Simulation summary

[derived from AMSET without the carriers' screening of phonons (r2SCAN's bands fitted to HSE06's, with spin-orbit coupling), and from the phonons' Boltzmann equation (r2SCAN+rVV10)] CdCu2SiTe2S2 (Fmm2, #42): peak n-type ZT at 600 K with the lattice thermal conductivity scaled from 300 K = 0.406